Calculated properties

Compound, Space group, Case, Functional, Remark, Net spin on all the Si atoms [electrons], Net spin on all the Zn atoms [electrons]
diamond cubic Si, Fd-3m, "Zn on Si's site, charge 0, spin 1, about C3v symmetry", HSE06, the ground state is unsure; sensitive to the k-mesh, 1.75, 0.25